Simulation summary

crystal & space group & method & B0 [GPa] \\
\hline
Mg4Ir2B3 & C2/m & r²SCAN & 133 \\
Eu2HoTaO6 & P21/c & r²SCAN & 156 \\
BaLaS2F & P4/nmm & r²SCAN+rVV10 & 56 \\
Ti3TaNb & C2/m, monoclinic & r²SCAN & 130 \\
CaNi2SiP & P4/nmm, tetragonal & r²SCAN & 131 \\
6H-perovskite Ba3InRu2O9 & - & r²SCAN & 134 \\
C10H13NaO9 & P-1, triclinic & r²SCAN+rVV10 & 17 \\
C18H16CoN6O2S2 & P-1, triclinic & r²SCAN+rVV10 & 18 \\